Computed values

gallium monophosphide (GaP) was studied in HSE06, where its calculated band gap equals 2.32 eV. Measurements on it find a band gap of 2.24 eV (300 K). rhombohedral MgZnSSe [R3m, #160] was studied in PBE, where its volume equals 18.7 Å³/atom.